First-principles data

Task: estimate the HSE06 on r2SCAN geometries result for an In atom (bonded to 5 O; 3.71 Å from the defect) at an O vacancy holding two H (charge +2; as one H on metal and a hydroxyl; the missing O was bonded to 4 In; nearest metals In at 2.3 Å, In at 2.3 Å, In at 2.3 Å, In at 2.6 Å and Ga at 3.6 Å) in InGaZnO$_{4}$ in a low-density amorphous state at 5.53 g/cm³ (remark: such values missed their lab check, which had only other elements; a learned potential made the glass).
Answer: C_Q(¹¹⁵In) 238 MHz